DFT results

According to DFT-r2SCAN, TaSiS (space group P4/nmm, No. 129) has a magnetization M of 0.00 μB per atom. According to DFT-r2SCAN, Ti₄Ir₂Au₂Zn (space group I4/mmm, No. 139) has a calculated bandgap energy of 0.00 eV. At the DFT-r2SCAN level, the (101̄4) surface plane of MgZr₂N (space group R3̄m, No. 166) shows a γ_surf of 1.41 J/m^2. According to DFT-r2SCAN, HgBeF4 (space group P21/c) has a self-trapping energy for holes of 1.31 eV and a depth of the hole polaron level of 3.69 eV. According to DFT-r2SCAN, Zr8C7As2 (space group P-3m1) has a calculated bandgap energy of 0.00 eV. At the r²SCAN+rVV10 level, the (001) surface plane of CsC₅ (space group C2/m, No. 12) shows a vacuum work function of 2.34 eV. At the r²SCAN+rVV10 level, SrAg₂Sn₂Cl₈ (space group Pnn2, No. 34) shows a shear modulus μ of 5 GPa and an E of 14 GPa. According to DFT-r2SCAN, Ga6SbIO14F2 (space group C2/m) has a density of 6.13 g/cm³, an E_compound − E_competing phases of 1 meV per atom and a cohesive energy E_c of 4.32 eV per atom. At the DFT-r2SCAN level, the (111̄) surface plane of Sc₇Ga(AsO₄)₈ (space group C2/m, No. 12) shows a γ_surf of 0.70 J/m^2. At the DFT-HSE06 level, 6H-perovskite Ba₃InRu₂O₉ shows a calculated minimum direct energy gap of 1.64 eV. According to DFT-r2SCAN, CuScHf₂N₄ (space group Cmmm, No. 65) has a magnetization M of 0.00 μB per atom. At the DFT-r2SCAN level, PbZrO₄ (space group P2₁, No. 4) shows an average volume per atom of 12.7 Å^3/atom. According to DFT-r2SCAN, a Hᵢ center in Pt₄HgSn₇ (space group P4̄3m, No. 215) has a H binding energy (one added atom) of -0.76 eV, a ΔV on adding one H atom of 7.9 Å3 and a difference in total cell magnetic moment (with minus without one interstitial H atom) of 0.00 μB. According to DFT-r2SCAN, CuSi₂N₃ (space group Cmc2₁, No. 36) has a density of 4.52 g/cm³, an E_compound − E_competing phases of 136 meV per atom and a cohesive energy E_c of 5.46 eV per atom. At the DFT-r2SCAN level, ordered La₃In₀.₅Al₁.₅Se₇ (space group P3, No. 143) shows a density of 5.51 g/cm³, an E_compound − E_competing phases of 63 meV per atom and a cohesive energy E_c of 4.78 eV per atom. According to optB86b-vdW, GaS₂ (space group P4̄m2, No. 115) has a calculated bandgap energy of 0.00 eV. At the RPBE level, the (101̄1) surface plane of MnNi₂InN (space group P3̄m1, No. 164) shows an oxygen adsorption energy calculated with the RPBE functional of 0.36 eV, a ΔE_CO* (RPBE) of -1.41 eV and an E_ads(O) − E_ads(CO) (RPBE) of 1.77 eV. According to DFT-r2SCAN, CsCo₃PtO₈ (space group P6₃/mmc, No. 194) has an average volume per atom of 15.9 Å^3/atom. According to DFT-r2SCAN, Zr₄SiB₂N₂ (space group P6̄m2, No. 187) has a shear modulus μ of 135 GPa and an E of 333 GPa. At the DFT-r2SCAN level, garnet Li₃Y₃Te₂O₁₂ shows a density of 5.27 g/cm³, an E_compound − E_competing phases of -33 meV per atom and a cohesive energy E_c of 5.35 eV per atom. At the DFT-r2SCAN level, HgTiTeO₆ (space group R3, No. 146) shows an average volume per atom of 12.2 Å^3/atom. According to the study of adsorption in HSE06 (starting from r²SCAN+D4's structures), the (011̄4) surface plane of La₆SiTe₅ (space group P3̄m1, No. 164) has an E_ads(H) from HSE06 of -0.35 eV. At the DFT-r2SCAN level, the (100) surface plane of CaMnSiO₅ (space group C2/c, No. 15) shows a γ_surf of 0.91 J/m^2. At the DFT-r2SCAN level, ZrGe₂ (space group Fddd, No. 70) shows an incompressibility of 119 GPa.